formula & method & result \\
\hline
CoPt(001) (P4/mmm)/Na(100) (Im-3m) stack & r2SCAN+rVV10 & work of separation 1.81 J/m²; shortest distance across 2.82 Å; contact potential 2.55 eV \\
F-43m ZnSe(110) on Pm-3m Ca3PN(110) & r2SCAN+rVV10 & work of separation 0.91 J/m²; shortest distance across 1.93 Å; interface dipole 2.05 eV \\